Na2BSO4F3 (space group P-1, triclinic), magnesium at the sodium position (next to 3 F and 3 O), sublattice concentration 1/8 / r²SCAN / substitutional energy: 3.15 eV
Zr6RuTe2 (space group P31m, trigonal), iodine at the tellurium position, sublattice concentration 1/6 / SOGGA (remark: doubtful: it includes the strain energy of another functional's geometry) / substitutional energy: 1.27 eV
Sr3MnN3 (space group P63/m), B substituting for N, 1 in 12 / WC (remark: doubtful: it includes the strain energy of another functional's geometry) / substitutional energy: 3.37 eV
InGa3Al2As6 (space group C2, monoclinic), zinc at the gallium position (site 1 of 2), sublattice concentration 1/12 / r2SCAN+D3(BJ) (remark: doubtful) / substitutional energy: 0.81 eV